Calculated properties

Within GAM, TiRh3 (Pm-3m) is found to have a lowest optical-branch frequency at the BZ center (negative for an imaginary mode) of 182.9 1/cm.
Nb2V3Fe (R-3m) was studied in GGA-PBEsol, where its lowest optical-branch frequency at the BZ center (negative for an imaginary mode) equals 145.9 1/cm.
MgS (R3m, no. 160) was studied in GGA-PBEsol, where its lowest optical-branch frequency at the BZ center (negative for an imaginary mode) equals 34.57 1/cm, its average lattice thermal conductivity at 300 K equals 20.59 W/m-K, its phonon thermal conductivity κph in the plane normal to c at 300 K equals 21.77 W/m-K, its κph ∥ c at 300 K equals 18.23 W/m-K and its lattice thermal conductivity (κxx + κyy + κzz)/3 at 300 K with one isotope per element equals 21.43 W/m-K.
InGaBAlP4 (Pm, no. 6) was studied in PET-OMAD-S (machine-learned potential), where its lowest optical-branch frequency at the BZ center (negative for an imaginary mode) equals 55.83 1/cm.